Relaxed structures from a DFT study of Al(iPr-amd)(C2H5) adsorbed on Al/Cu-terminated η2-CuAl(001) (axes b < c < a)

They can include metastable forms and reference structures, such as a clean host or a free molecule. Learned potentials proposed many of the starting structures, and made any amorphous part.

A slab (Al73C10Cu66H22N2), relaxed in rev-vdW-DF2 with the first 96 atoms held:
173
Lattice="12.7364 0 0 -3.9308 11.6078 0 0 0 30" pbc="T T F"
Al 2.988 1.012 6
Al 9.356 1.012 6
Cu 0.957 2.48 6.026
Cu 7.325 2.48 6.026
Al 1.677 4.881 6
Al 8.045 4.881 6
Cu -0.354 6.35 6.026
Cu 6.015 6.35 6.026
Al 0.367 8.75 6
Al 6.735 8.75 6
Cu -1.664 10.219 6.026
Cu 4.704 10.219 6.026
Al 0.236 0.08 6.053
Al 6.604 0.08 6.053
Al -1.074 3.949 6.053
Al 5.294 3.949 6.053
Al -2.385 7.819 6.053
Al 3.984 7.819 6.053
Cu 3.058 3.192 7.314
Cu 9.426 3.192 7.314
Cu 1.748 7.061 7.314
Cu 8.116 7.061 7.314
Cu 0.438 10.931 7.314
Cu 6.806 10.931 7.314
Cu 5.284 1.789 7.399
Cu 11.652 1.789 7.399
Cu 3.973 5.659 7.399
Cu 10.341 5.659 7.399
Cu 2.663 9.528 7.399
Cu 9.031 9.528 7.399
Al 0.909 2.464 8.638
Al 7.277 2.464 8.638
Al -0.401 6.334 8.638
Al 5.967 6.334 8.638
Al -1.711 10.203 8.638
Al 4.657 10.203 8.638
Al 3.487 1.181 8.86
Al 9.855 1.181 8.86
Al 2.177 5.05 8.86
Al 8.545 5.05 8.86
Al 0.866 8.919 8.86
Al 7.235 8.919 8.86
Al 4.754 3.767 9.083
Al 11.123 3.767 9.083
Al 3.444 7.636 9.083
Al 9.812 7.636 9.083
Al 2.134 11.505 9.083
Al 8.502 11.505 9.083
Cu 1.69 0.572 10.321
Cu 8.059 0.572 10.321
Cu 0.38 4.442 10.321
Cu 6.748 4.442 10.321
Cu -0.93 8.311 10.321
Cu 5.438 8.311 10.321
Cu 2.605 3.039 10.406
Cu 8.974 3.039 10.406
Cu 1.295 6.908 10.406
Cu 7.663 6.908 10.406
Cu -0.015 10.777 10.406
Cu 6.353 10.777 10.406
Al 3.986 1.35 11.72
Al 10.354 1.35 11.72
Al 0.37 2.282 11.668
Al 6.738 2.282 11.668
Cu 4.707 3.75 11.694
Cu 11.075 3.75 11.694
Al 2.676 5.219 11.72
Al 9.044 5.219 11.72
Al -0.941 6.151 11.668
Al 5.427 6.151 11.668
Cu 3.397 7.62 11.694
Cu 9.765 7.62 11.694
Al 1.366 9.088 11.72
Al 7.734 9.088 11.72
Al -2.251 10.02 11.668
Al 4.117 10.02 11.668
Cu 2.086 11.489 11.694
Cu 8.455 11.489 11.694
Cu 1.75 0.593 12.982
Cu 8.119 0.593 12.982
Cu 0.44 4.462 12.982
Cu 6.808 4.462 12.982
Cu -0.87 8.331 12.982
Cu 5.498 8.331 12.982
Cu 2.666 3.059 13.067
Cu 9.034 3.059 13.067
Cu 1.355 6.928 13.067
Cu 7.723 6.928 13.067
Cu 0.045 10.798 13.067
Cu 6.413 10.798 13.067
Al 4.659 3.734 14.305
Al 11.028 3.734 14.305
Al 3.349 7.604 14.305
Al 9.717 7.604 14.305
Al 2.039 11.473 14.305
Al 8.407 11.473 14.305
Al 7.206 2.44 14.549
Al 5.911 6.311 14.547
Al -1.786 10.177 14.537
Al 0.911 2.427 14.592
Al -0.422 6.365 14.587
Al 4.585 10.179 14.552
Al 2.163 5.043 14.704
Al 3.437 1.126 14.776
Al 9.79 1.162 14.77
Al 8.489 5.02 14.755
Al 0.792 8.938 14.78
Al 7.163 8.902 14.782
Cu 11.791 1.877 16.048
Cu -0.03 4.303 15.975
Cu 10.509 5.68 16.038
Cu 5.419 1.844 16.092
Cu 4.133 5.704 16.051
Cu 2.806 9.563 16.104
Cu 9.183 9.584 16.08
Cu 1.189 0.449 16.212
Cu 7.584 0.422 16.193
Cu 6.281 4.267 16.185
Cu -1.402 8.105 16.207
Cu 4.955 8.144 16.198
Al 9.039 7.354 17.097
Al 1.32 11.231 17.136
Al 7.734 11.264 17.138
Al 3.913 3.498 17.158
Cu 1.997 4.969 17.176
Al 2.601 7.314 17.151
Cu 3.256 1.167 17.288
Cu 9.736 1.177 17.285
Al 7.811 2.644 17.279
Cu 8.441 4.977 17.258
Al 6.411 6.458 17.311
Cu 0.672 8.791 17.3
Cu 7.074 8.865 17.298
Al -1.293 10.339 17.274
Al 5.091 10.37 17.317
Al 10.68 3.631 17.489
Al 1.031 2.625 17.613
Al -0.163 6.296 17.592
C -1.027 4.004 19.282
H 1.004 0.4 19.44
N 0.257 3.121 19.422
N -0.47 5.457 19.397
H -2.185 7.778 19.447
Al 1.377 4.747 19.477
H 4.273 6.038 19.654
H 9.651 6.293 19.858
H 0.244 8.051 19.982
H 10.267 2.647 20.147
H 9.751 4.317 20.135
H 2.274 1.386 20.202
C -2.321 6.996 20.215
C 1.248 1 20.328
C 10.625 3.675 20.311
C 0.245 2.128 20.55
C -0.978 6.323 20.514
H 3.221 7.186 20.495
H 11.983 1.661 20.565
C 3.729 6.212 20.598
C 2.744 5.07 20.887
C 0.049 7.404 20.855
H 3.306 4.12 20.972
H 10.029 7.49 21.12
H 1.246 0.33 21.201
H 1.004 6.979 21.192
H 10.902 3.766 21.373
H -1.099 5.685 21.406
H 4.484 6.325 21.393
H -0.34 8.045 21.661
C 0.521 2.758 21.925
H 2.265 5.216 21.872
H 1.6 2.911 22.07
H 0.025 3.727 22.065
H 0.17 2.083 22.721

A slab (Al73C10Cu66H22N2), relaxed in rev-vdW-DF2 with the first 96 atoms held:
173
Lattice="12.7364 0 0 -3.9308 11.6078 0 0 0 30" pbc="T T F"
Al 2.988 1.012 6
Al 9.356 1.012 6
Cu 0.957 2.48 6.026
Cu 7.325 2.48 6.026
Al 1.677 4.881 6
Al 8.045 4.881 6
Cu -0.354 6.35 6.026
Cu 6.015 6.35 6.026
Al 0.367 8.75 6
Al 6.735 8.75 6
Cu -1.664 10.219 6.026
Cu 4.704 10.219 6.026
Al 0.236 0.08 6.053
Al 6.604 0.08 6.053
Al -1.074 3.949 6.053
Al 5.294 3.949 6.053
Al -2.385 7.819 6.053
Al 3.984 7.819 6.053
Cu 3.058 3.192 7.314
Cu 9.426 3.192 7.314
Cu 1.748 7.061 7.314
Cu 8.116 7.061 7.314
Cu 0.438 10.931 7.314
Cu 6.806 10.931 7.314
Cu 5.284 1.789 7.399
Cu 11.652 1.789 7.399
Cu 3.973 5.659 7.399
Cu 10.341 5.659 7.399
Cu 2.663 9.528 7.399
Cu 9.031 9.528 7.399
Al 0.909 2.464 8.638
Al 7.277 2.464 8.638
Al -0.401 6.334 8.638
Al 5.967 6.334 8.638
Al -1.711 10.203 8.638
Al 4.657 10.203 8.638
Al 3.487 1.181 8.86
Al 9.855 1.181 8.86
Al 2.177 5.05 8.86
Al 8.545 5.05 8.86
Al 0.866 8.919 8.86
Al 7.235 8.919 8.86
Al 4.754 3.767 9.083
Al 11.123 3.767 9.083
Al 3.444 7.636 9.083
Al 9.812 7.636 9.083
Al 2.134 11.505 9.083
Al 8.502 11.505 9.083
Cu 1.69 0.572 10.321
Cu 8.059 0.572 10.321
Cu 0.38 4.442 10.321
Cu 6.748 4.442 10.321
Cu -0.93 8.311 10.321
Cu 5.438 8.311 10.321
Cu 2.605 3.039 10.406
Cu 8.974 3.039 10.406
Cu 1.295 6.908 10.406
Cu 7.663 6.908 10.406
Cu -0.015 10.777 10.406
Cu 6.353 10.777 10.406
Al 3.986 1.35 11.72
Al 10.354 1.35 11.72
Al 0.37 2.282 11.668
Al 6.738 2.282 11.668
Cu 4.707 3.75 11.694
Cu 11.075 3.75 11.694
Al 2.676 5.219 11.72
Al 9.044 5.219 11.72
Al -0.941 6.151 11.668
Al 5.427 6.151 11.668
Cu 3.397 7.62 11.694
Cu 9.765 7.62 11.694
Al 1.366 9.088 11.72
Al 7.734 9.088 11.72
Al -2.251 10.02 11.668
Al 4.117 10.02 11.668
Cu 2.086 11.489 11.694
Cu 8.455 11.489 11.694
Cu 1.75 0.593 12.982
Cu 8.119 0.593 12.982
Cu 0.44 4.462 12.982
Cu 6.808 4.462 12.982
Cu -0.87 8.331 12.982
Cu 5.498 8.331 12.982
Cu 2.666 3.059 13.067
Cu 9.034 3.059 13.067
Cu 1.355 6.928 13.067
Cu 7.723 6.928 13.067
Cu 0.045 10.798 13.067
Cu 6.413 10.798 13.067
Al 4.659 3.734 14.305
Al 11.028 3.734 14.305
Al 3.349 7.604 14.305
Al 9.717 7.604 14.305
Al 2.039 11.473 14.305
Al 8.407 11.473 14.305
Al 5.905 6.305 14.537
Al -1.771 10.182 14.548
Al 4.572 10.164 14.504
Al 0.854 2.443 14.556
Al 7.244 2.47 14.584
Al -0.46 6.309 14.552
Al 9.797 1.129 14.795
Al 3.429 1.16 14.776
Al 2.104 5.03 14.786
Al 8.483 5.058 14.758
Al 0.804 8.9 14.786
Al 7.164 8.899 14.779
Cu 7.578 0.447 16.141
Cu 5.448 1.841 16.104
Cu 11.794 1.837 16.065
Cu 4.123 5.713 16.074
Cu 10.493 5.697 16.08
Cu 2.829 9.583 16.093
Cu 9.185 9.573 16.076
Cu 1.209 0.408 16.177
Cu -0.108 4.27 16.192
Cu 6.275 4.26 16.192
Cu -1.399 8.145 16.17
Cu 4.97 8.149 16.168
Al 3.936 3.494 17.084
Al 2.665 7.364 17.146
Al 9.05 7.361 17.15
Al 1.348 11.231 17.115
Al 10.305 3.477 17.161
Al 5.126 10.373 17.22
Al 7.761 11.255 17.186
Cu 3.31 1.117 17.284
Cu 9.681 1.121 17.324
Al 1.304 2.595 17.345
Cu 1.998 4.992 17.305
Cu 8.378 4.969 17.261
Al 0.002 6.469 17.338
Al 6.409 6.482 17.277
Cu 0.703 8.858 17.309
Cu 7.086 8.869 17.295
Al -1.302 10.334 17.331
Al 7.583 2.581 17.566
H 5.425 4.277 19.297
H 4.202 9.317 19.403
Al 9.069 1.148 19.616
N 7.378 2.37 19.64
H 4.658 1.928 19.785
H 7.945 4.345 19.754
H -0.733 2.24 19.912
C 6.665 1.281 20.164
N 7.441 0.231 20.283
C 7.262 3.697 20.339
C 5.883 4.356 20.295
H 2.11 10.263 20.318
H 4.777 0.316 20.532
C 5.213 1.324 20.517
H 5.997 5.431 20.513
C 4.096 9.469 20.489
C 3.063 10.54 20.809
C 11.489 2.347 20.882
H 11.052 3.361 20.895
H 3.789 8.505 20.921
H 5.084 9.734 20.9
H 5.187 3.941 21.038
H 10.914 0.265 21.07
C 10.422 1.257 21.067
H 5.07 1.773 21.513
H -0.474 2.319 21.667
H 8.825 3.281 21.812
C 7.782 3.619 21.774
H 9.933 1.347 22.053
H 7.727 4.615 22.239
C 2.852 10.64 22.325
H 7.174 2.933 22.387
H 2.099 11.394 22.59
H 2.517 9.67 22.719
H 3.798 10.908 22.819

A slab (Al73C10Cu66H22N2), relaxed in rev-vdW-DF2 with the first 96 atoms held:
173
Lattice="12.7364 0 0 -3.9308 11.6078 0 0 0 30" pbc="T T F"
Al 2.988 1.012 6
Al 9.356 1.012 6
Cu 0.957 2.48 6.026
Cu 7.325 2.48 6.026
Al 1.677 4.881 6
Al 8.045 4.881 6
Cu -0.354 6.35 6.026
Cu 6.015 6.35 6.026
Al 0.367 8.75 6
Al 6.735 8.75 6
Cu -1.664 10.219 6.026
Cu 4.704 10.219 6.026
Al 0.236 0.08 6.053
Al 6.604 0.08 6.053
Al -1.074 3.949 6.053
Al 5.294 3.949 6.053
Al -2.385 7.819 6.053
Al 3.984 7.819 6.053
Cu 3.058 3.192 7.314
Cu 9.426 3.192 7.314
Cu 1.748 7.061 7.314
Cu 8.116 7.061 7.314
Cu 0.438 10.931 7.314
Cu 6.806 10.931 7.314
Cu 5.284 1.789 7.399
Cu 11.652 1.789 7.399
Cu 3.973 5.659 7.399
Cu 10.341 5.659 7.399
Cu 2.663 9.528 7.399
Cu 9.031 9.528 7.399
Al 0.909 2.464 8.638
Al 7.277 2.464 8.638
Al -0.401 6.334 8.638
Al 5.967 6.334 8.638
Al -1.711 10.203 8.638
Al 4.657 10.203 8.638
Al 3.487 1.181 8.86
Al 9.855 1.181 8.86
Al 2.177 5.05 8.86
Al 8.545 5.05 8.86
Al 0.866 8.919 8.86
Al 7.235 8.919 8.86
Al 4.754 3.767 9.083
Al 11.123 3.767 9.083
Al 3.444 7.636 9.083
Al 9.812 7.636 9.083
Al 2.134 11.505 9.083
Al 8.502 11.505 9.083
Cu 1.69 0.572 10.321
Cu 8.059 0.572 10.321
Cu 0.38 4.442 10.321
Cu 6.748 4.442 10.321
Cu -0.93 8.311 10.321
Cu 5.438 8.311 10.321
Cu 2.605 3.039 10.406
Cu 8.974 3.039 10.406
Cu 1.295 6.908 10.406
Cu 7.663 6.908 10.406
Cu -0.015 10.777 10.406
Cu 6.353 10.777 10.406
Al 3.986 1.35 11.72
Al 10.354 1.35 11.72
Al 0.37 2.282 11.668
Al 6.738 2.282 11.668
Cu 4.707 3.75 11.694
Cu 11.075 3.75 11.694
Al 2.676 5.219 11.72
Al 9.044 5.219 11.72
Al -0.941 6.151 11.668
Al 5.427 6.151 11.668
Cu 3.397 7.62 11.694
Cu 9.765 7.62 11.694
Al 1.366 9.088 11.72
Al 7.734 9.088 11.72
Al -2.251 10.02 11.668
Al 4.117 10.02 11.668
Cu 2.086 11.489 11.694
Cu 8.455 11.489 11.694
Cu 1.75 0.593 12.982
Cu 8.119 0.593 12.982
Cu 0.44 4.462 12.982
Cu 6.808 4.462 12.982
Cu -0.87 8.331 12.982
Cu 5.498 8.331 12.982
Cu 2.666 3.059 13.067
Cu 9.034 3.059 13.067
Cu 1.355 6.928 13.067
Cu 7.723 6.928 13.067
Cu 0.045 10.798 13.067
Cu 6.413 10.798 13.067
Al 4.659 3.734 14.305
Al 11.028 3.734 14.305
Al 3.349 7.604 14.305
Al 9.717 7.604 14.305
Al 2.039 11.473 14.305
Al 8.407 11.473 14.305
Al 0.852 2.422 14.533
Al 7.19 2.436 14.525
Al -0.472 6.328 14.533
Al 4.57 10.173 14.519
Al 5.973 6.335 14.601
Al -1.759 10.186 14.557
Al 2.132 5.037 14.687
Al 3.437 1.169 14.788
Al 9.798 1.162 14.777
Al 8.518 5 14.758
Al 0.817 8.896 14.793
Al 7.185 8.944 14.759
Cu 4.109 5.701 15.956
Cu 11.819 1.841 16.089
Cu 5.431 1.909 16.128
Cu -0.089 4.284 16.103
Cu 6.291 4.319 16.117
Cu 10.5 5.729 16.09
Cu 5.004 8.135 16.107
Cu 2.853 9.524 16.117
Cu 9.205 9.569 16.087
Cu 1.252 0.422 16.203
Cu 7.596 0.413 16.161
Cu -1.365 8.154 16.201
Cu 2.033 4.992 17.127
Al 1.409 11.255 17.135
Al 7.726 2.638 17.244
Al 10.36 3.531 17.154
Al 9.007 7.361 17.177
Al 5.132 10.338 17.234
Al 7.76 11.227 17.16
Cu 9.711 1.133 17.291
Cu 3.387 1.2 17.318
Al 1.44 2.66 17.266
Cu 8.344 5.033 17.27
Al 0.153 6.499 17.259
Cu 0.805 8.841 17.33
Cu 7.069 8.81 17.272
Al -1.214 10.363 17.314
Al 2.973 7.343 17.535
Al 4.216 3.716 17.563
Al 6.099 6.387 17.587
C 4.971 6.03 19.335
H 3.756 9.675 19.28
N 4.449 4.548 19.398
Al 2.587 5.199 19.426
N 3.656 6.849 19.367
H 6.281 2.317 19.552
H 3.872 1.877 19.889
H -0.436 5.904 19.943
H 7.059 3.845 20.039
H 2.238 8.062 20.206
C 6.313 3.097 20.335
H 6.891 5.841 20.319
C 4.001 9.23 20.26
H 6.192 7.45 20.392
C 3.31 7.876 20.42
H 5.094 9.167 20.353
C 4.914 3.685 20.535
C 5.943 6.381 20.458
H 0.845 3.82 20.625
C 3.934 2.534 20.774
C 1.247 4.825 20.854
C 0.081 5.822 20.918
H 2.92 2.884 21.011
H 3.632 9.928 21.029
H 0.412 6.837 21.186
H 6.659 2.614 21.262
H 4.922 4.305 21.448
H 5.588 6.176 21.478
H 4.286 1.921 21.618
H -0.685 5.521 21.653
H 1.72 4.735 21.848
C 3.39 7.417 21.887
H 3.157 6.351 22.008
H 4.376 7.611 22.327
H 2.653 7.984 22.477

A slab (Al73C10Cu66H22N2), relaxed in rev-vdW-DF2 with the first 96 atoms held:
173
Lattice="12.7364 0 0 -3.9308 11.6078 0 0 0 30" pbc="T T F"
Al 2.988 1.012 6
Al 9.356 1.012 6
Cu 0.957 2.48 6.026
Cu 7.325 2.48 6.026
Al 1.677 4.881 6
Al 8.045 4.881 6
Cu -0.354 6.35 6.026
Cu 6.015 6.35 6.026
Al 0.367 8.75 6
Al 6.735 8.75 6
Cu -1.664 10.219 6.026
Cu 4.704 10.219 6.026
Al 0.236 0.08 6.053
Al 6.604 0.08 6.053
Al -1.074 3.949 6.053
Al 5.294 3.949 6.053
Al -2.385 7.819 6.053
Al 3.984 7.819 6.053
Cu 3.058 3.192 7.314
Cu 9.426 3.192 7.314
Cu 1.748 7.061 7.314
Cu 8.116 7.061 7.314
Cu 0.438 10.931 7.314
Cu 6.806 10.931 7.314
Cu 5.284 1.789 7.399
Cu 11.652 1.789 7.399
Cu 3.973 5.659 7.399
Cu 10.341 5.659 7.399
Cu 2.663 9.528 7.399
Cu 9.031 9.528 7.399
Al 0.909 2.464 8.638
Al 7.277 2.464 8.638
Al -0.401 6.334 8.638
Al 5.967 6.334 8.638
Al -1.711 10.203 8.638
Al 4.657 10.203 8.638
Al 3.487 1.181 8.86
Al 9.855 1.181 8.86
Al 2.177 5.05 8.86
Al 8.545 5.05 8.86
Al 0.866 8.919 8.86
Al 7.235 8.919 8.86
Al 4.754 3.767 9.083
Al 11.123 3.767 9.083
Al 3.444 7.636 9.083
Al 9.812 7.636 9.083
Al 2.134 11.505 9.083
Al 8.502 11.505 9.083
Cu 1.69 0.572 10.321
Cu 8.059 0.572 10.321
Cu 0.38 4.442 10.321
Cu 6.748 4.442 10.321
Cu -0.93 8.311 10.321
Cu 5.438 8.311 10.321
Cu 2.605 3.039 10.406
Cu 8.974 3.039 10.406
Cu 1.295 6.908 10.406
Cu 7.663 6.908 10.406
Cu -0.015 10.777 10.406
Cu 6.353 10.777 10.406
Al 3.986 1.35 11.72
Al 10.354 1.35 11.72
Al 0.37 2.282 11.668
Al 6.738 2.282 11.668
Cu 4.707 3.75 11.694
Cu 11.075 3.75 11.694
Al 2.676 5.219 11.72
Al 9.044 5.219 11.72
Al -0.941 6.151 11.668
Al 5.427 6.151 11.668
Cu 3.397 7.62 11.694
Cu 9.765 7.62 11.694
Al 1.366 9.088 11.72
Al 7.734 9.088 11.72
Al -2.251 10.02 11.668
Al 4.117 10.02 11.668
Cu 2.086 11.489 11.694
Cu 8.455 11.489 11.694
Cu 1.75 0.593 12.982
Cu 8.119 0.593 12.982
Cu 0.44 4.462 12.982
Cu 6.808 4.462 12.982
Cu -0.87 8.331 12.982
Cu 5.498 8.331 12.982
Cu 2.666 3.059 13.067
Cu 9.034 3.059 13.067
Cu 1.355 6.928 13.067
Cu 7.723 6.928 13.067
Cu 0.045 10.798 13.067
Cu 6.413 10.798 13.067
Al 4.659 3.734 14.305
Al 11.028 3.734 14.305
Al 3.349 7.604 14.305
Al 9.717 7.604 14.305
Al 2.039 11.473 14.305
Al 8.407 11.473 14.305
Al 0.823 2.425 14.507
Al 7.218 2.444 14.548
Al -1.769 10.174 14.547
Al 4.596 10.18 14.547
Al -0.431 6.335 14.594
Al 5.916 6.312 14.559
Al 3.415 1.163 14.779
Al 9.792 1.16 14.78
Al 2.115 4.989 14.799
Al 8.493 5.026 14.779
Al 0.798 8.929 14.761
Al 7.16 8.904 14.782
Cu 5.432 1.839 16.076
Cu 11.812 1.841 16.086
Cu 4.117 5.702 16.066
Cu 10.517 5.713 16.126
Cu 2.812 9.578 16.077
Cu 9.177 9.581 16.076
Cu 1.221 0.403 16.161
Cu 7.586 0.411 16.165
Cu -0.108 4.31 16.167
Cu 6.267 4.274 16.173
Cu -1.408 8.13 16.198
Cu 4.943 8.139 16.183
Al 10.334 3.487 17.129
Al 2.578 7.338 17.081
Al 8.973 7.357 17.059
Al 1.362 2.609 17.234
Al 4.009 3.514 17.2
Al 1.366 11.241 17.15
Al 7.725 11.235 17.154
Cu 3.332 1.128 17.297
Cu 9.688 1.116 17.297
Al 7.682 2.593 17.332
Cu 2.012 4.973 17.325
Cu 8.365 4.977 17.283
Al 6.36 6.46 17.345
Cu 0.689 8.866 17.267
Cu 7.046 8.862 17.299
Al -1.291 10.346 17.309
Al 5.059 10.341 17.325
Al -0.055 6.484 17.587
H -2.346 7.886 19.259
H 10.62 5.292 19.386
H 4.09 7.426 19.49
H 0.518 1.576 19.619
Al 1.258 4.789 19.574
N -0.278 6.181 19.672
H 3.011 8.758 19.981
C -1.69 5.983 20.137
H 9.111 6.937 20.068
C 10.169 7.239 20.125
H -0.27 8.921 20.195
H 11.912 2.411 20.404
C 3.663 7.956 20.358
C 0.223 2.095 20.548
C 0.578 6.982 20.45
N 1.743 6.402 20.588
H 4.177 5.27 20.81
H 2.2 2.89 20.933
C 1.162 3.269 20.857
H 4.501 8.415 20.904
H -2.451 7.848 21.033
C 0.214 8.328 20.987
H 0.229 1.333 21.346
C 2.913 6.975 21.261
H 1.099 8.87 21.337
H -1.233 4.33 21.493
C -1.748 5.298 21.501
C 3.821 5.825 21.694
H 9.937 5.124 21.778
H -0.492 8.239 21.826
H 0.931 3.693 21.852
H 4.7 6.213 22.227
H 2.564 7.51 22.163
H -1.295 5.925 22.287
H 3.291 5.123 22.355

A slab (Al73C10Cu66H22N2), relaxed in rev-vdW-DF2 with the first 96 atoms held:
173
Lattice="12.7364 0 0 -3.9308 11.6078 0 0 0 30" pbc="T T F"
Al 2.988 1.012 6
Al 9.356 1.012 6
Cu 0.957 2.48 6.026
Cu 7.325 2.48 6.026
Al 1.677 4.881 6
Al 8.045 4.881 6
Cu -0.354 6.35 6.026
Cu 6.015 6.35 6.026
Al 0.367 8.75 6
Al 6.735 8.75 6
Cu -1.664 10.219 6.026
Cu 4.704 10.219 6.026
Al 0.236 0.08 6.053
Al 6.604 0.08 6.053
Al -1.074 3.949 6.053
Al 5.294 3.949 6.053
Al -2.385 7.819 6.053
Al 3.984 7.819 6.053
Cu 3.058 3.192 7.314
Cu 9.426 3.192 7.314
Cu 1.748 7.061 7.314
Cu 8.116 7.061 7.314
Cu 0.438 10.931 7.314
Cu 6.806 10.931 7.314
Cu 5.284 1.789 7.399
Cu 11.652 1.789 7.399
Cu 3.973 5.659 7.399
Cu 10.341 5.659 7.399
Cu 2.663 9.528 7.399
Cu 9.031 9.528 7.399
Al 0.909 2.464 8.638
Al 7.277 2.464 8.638
Al -0.401 6.334 8.638
Al 5.967 6.334 8.638
Al -1.711 10.203 8.638
Al 4.657 10.203 8.638
Al 3.487 1.181 8.86
Al 9.855 1.181 8.86
Al 2.177 5.05 8.86
Al 8.545 5.05 8.86
Al 0.866 8.919 8.86
Al 7.235 8.919 8.86
Al 4.754 3.767 9.083
Al 11.123 3.767 9.083
Al 3.444 7.636 9.083
Al 9.812 7.636 9.083
Al 2.134 11.505 9.083
Al 8.502 11.505 9.083
Cu 1.69 0.572 10.321
Cu 8.059 0.572 10.321
Cu 0.38 4.442 10.321
Cu 6.748 4.442 10.321
Cu -0.93 8.311 10.321
Cu 5.438 8.311 10.321
Cu 2.605 3.039 10.406
Cu 8.974 3.039 10.406
Cu 1.295 6.908 10.406
Cu 7.663 6.908 10.406
Cu -0.015 10.777 10.406
Cu 6.353 10.777 10.406
Al 3.986 1.35 11.72
Al 10.354 1.35 11.72
Al 0.37 2.282 11.668
Al 6.738 2.282 11.668
Cu 4.707 3.75 11.694
Cu 11.075 3.75 11.694
Al 2.676 5.219 11.72
Al 9.044 5.219 11.72
Al -0.941 6.151 11.668
Al 5.427 6.151 11.668
Cu 3.397 7.62 11.694
Cu 9.765 7.62 11.694
Al 1.366 9.088 11.72
Al 7.734 9.088 11.72
Al -2.251 10.02 11.668
Al 4.117 10.02 11.668
Cu 2.086 11.489 11.694
Cu 8.455 11.489 11.694
Cu 1.75 0.593 12.982
Cu 8.119 0.593 12.982
Cu 0.44 4.462 12.982
Cu 6.808 4.462 12.982
Cu -0.87 8.331 12.982
Cu 5.498 8.331 12.982
Cu 2.666 3.059 13.067
Cu 9.034 3.059 13.067
Cu 1.355 6.928 13.067
Cu 7.723 6.928 13.067
Cu 0.045 10.798 13.067
Cu 6.413 10.798 13.067
Al 4.659 3.734 14.305
Al 11.028 3.734 14.305
Al 3.349 7.604 14.305
Al 9.717 7.604 14.305
Al 2.039 11.473 14.305
Al 8.407 11.473 14.305
Al 5.914 6.311 14.547
Al -1.78 10.178 14.545
Al 0.901 2.425 14.584
Al 7.208 2.44 14.552
Al -0.43 6.36 14.585
Al 4.587 10.182 14.556
Al 2.161 5.044 14.712
Al 3.435 1.127 14.776
Al 9.792 1.169 14.761
Al 8.49 5.018 14.76
Al 0.795 8.932 14.775
Al 7.163 8.899 14.78
Cu -0.027 4.302 15.984
Cu 4.138 5.71 16.044
Cu 5.415 1.844 16.095
Cu 11.787 1.889 16.052
Cu 10.511 5.662 16.053
Cu 2.803 9.566 16.1
Cu 9.184 9.579 16.079
Cu 7.576 0.423 16.191
Cu 1.183 0.45 16.212
Cu 6.282 4.267 16.185
Cu -1.405 8.099 16.211
Cu 4.955 8.147 16.194
Al 9.032 7.347 17.088
Al 1.308 11.228 17.128
Al 7.706 11.257 17.086
Al 3.916 3.504 17.158
Cu 2.018 4.991 17.19
Al 2.614 7.326 17.158
Cu 3.249 1.164 17.291
Cu 9.721 1.18 17.269
Al 7.797 2.64 17.292
Cu 8.44 4.97 17.268
Al 6.402 6.455 17.318
Cu 0.669 8.79 17.289
Cu 7.07 8.861 17.295
Al -1.308 10.339 17.29
Al 5.08 10.37 17.323
Al 10.675 3.615 17.548
Al 1.074 2.649 17.585
Al -0.157 6.282 17.582
C -0.99 3.977 19.322
H 0.219 0.224 19.392
N 0.33 3.127 19.392
N -0.457 5.454 19.391
H -2.308 7.694 19.39
Al 1.397 4.784 19.497
H 11.394 0.956 19.849
H 2.374 1.281 19.84
H 9.633 6.164 19.846
H 0.047 8.162 19.834
C 12.428 0.792 20.18
C 10.355 6.922 20.178
H 10.466 2.619 20.414
H 9.904 4.28 20.413
C 0.448 2.092 20.475
C 10.807 3.66 20.482
C -0.991 6.349 20.473
C 1.917 1.744 20.732
C -0.035 7.518 20.727
H 3.498 4.575 20.907
H 2.94 6.226 20.906
H 2.518 2.619 21.007
C 2.586 5.187 21.039
H 0.974 7.188 21.003
H 12.405 0.154 21.077
H 9.948 7.414 21.075
H 0.045 2.526 21.405
H -1.047 5.761 21.404
H 11.239 3.807 21.488
H -0.427 8.139 21.547
H 1.982 1.013 21.553
C 2.027 5 22.459
H 1.713 3.96 22.644
H 1.147 5.636 22.642
H 2.769 5.251 23.235
